Calculated properties

Crystal & Symmetry & Case & Theory & Remark & Work function [eV] \\
\hline
In₆Au₇Sb₂ (0001) surface & P-3m1 & 18.7 Å thick & HSE06 & doubtful & 3.86 \\